Calculations on Sb4MnSe8 (#166) with PET-OMat-S (machine-learned potential) yield a bulk modulus B of 37 GPa.